Compound; Symmetry; System; Functional; Work function Φ [eV]
cobalt mononitride (2 1 0) surface; #136; -; DFT (r2SCAN); 5.74
NbMnCo; Imma; (013) surface; DFT (r2SCAN); 4.13
SrYCu4; C2/m; (001) surface; DFT (r2SCAN); 2.30
Ta7N9 (01-11) surface; #150; -; DFT (r2SCAN); 3.85
Ta3TiSi2 (1 3 0) surface; #22; -; DFT (r2SCAN); 4.45
Ta9Na8N18 (1 1 -1) surface; #12; -; DFT (r2SCAN); 4.10
Y3La2Ge3 (0001) surface; #193; -; DFT (r2SCAN); 2.16
Zr3CN2 (10-10) surface; #194; -; DFT (r2SCAN); 3.13